Compound & Symmetry & Case & Theory & Remark & Highest Γ-point phonon frequency [1/cm] \\
\hline
SrNi2Si2 & I4/mmm, tetragonal & ε_biax = -3.6% in the (001) plane & MACE-MPA-0 (machine-learned potential) & without LO-TO splitting & 301 \\
LuScSi & I4/mmm, tetragonal & - & DFT (r2SCAN) & without LO-TO splitting & 301 \\
MoN2 & P-6m2, hexagonal & ε_biax = -3% in the (0001) plane & PET-MAD-S 1.6 (machine-learned potential) & without LO-TO splitting & 1527 \\
AuCd-type MoIr & - & ε_biax = +1% in the (001) plane & MACE-MPA-0 (machine-learned potential) & without LO-TO splitting & 185 \\
TaReMoP3 & Cm, monoclinic & - & PET-MAD-S 1.6 (machine-learned potential) & without LO-TO splitting & 406 \\
Cd4SSe2Te & R3m & - & Stillinger-Weber (force field) & without LO-TO splitting & 351 \\
LaIr2B2N & I4/mmm, tetragonal & uniaxial strain ∥ [001]: +0.8% & HSE03 & without LO-TO splitting & 1073 \\
W2IrPt & Cmmm, orthorhombic & - & PET-MAD-S 1.6 (machine-learned potential) & without LO-TO splitting & 191 \\
SrPbHf2O6 & Imm2, orthorhombic & +2% strain along [001], no Poisson relaxation & DFT (r2SCAN) & without LO-TO splitting & 793 \\
HfPb & Cmcm, orthorhombic & - & DFT (PBEsol) & without LO-TO splitting & 151 \\
Cs2Li2SnO4 & C2/m, monoclinic & - & DFT (r2SCAN) & without LO-TO splitting & 630 \\
Ge2SSe2Te & P3m1 & - & rVV10 & without LO-TO splitting & 319 \\
CaCu2InS4 & I-42m, tetragonal & - & hybrid DFT (HSE06) & without LO-TO splitting & 340 \\
ordered Mg0.25Zn0.75Se0.5Te0.5 & P3m1, trigonal & ε_biax = -2.4% in the (0001) plane & vdW-DF2 & without LO-TO splitting & 284 \\
Eu3InO & Pm-3m & - & DFT (PBEsol) & without LO-TO splitting & 249 \\
RbCdAlBr6 & P312, trigonal & - & DFT (PBEsol) & without LO-TO splitting & 303 \\